{"formula": "BaH2", "sg": "#62", "xc": "HSE06@PBE", "calculated band gap [eV]": 3.8}
{"formula": "RbCu4S3", "sg": "P4/mmm", "xc": "DFT-PBE", "formation energy [eV per atom]": -0.5}
{"formula": "Mn2AlP3", "sg": "P-6m2", "case": "at 9 GPa", "xc": "DFT-PBEsol", "density of states within about 0.2 eV of the Fermi level [states/eV per atom]": 0.727}
{"formula": "Zr2Nb4C3N3", "sg": "#156", "case": "ε_biax = +2.4% in the (10-10) plane, all other strains zero", "xc": "DFT-PBE", "mean distance to the nearest neighbour [Å]": 2.242, "shortest distance from Zr to its first shell of neighbours [Å]": 2.258, "longest distance from Zr to its first shell of neighbours [Å]": 2.412}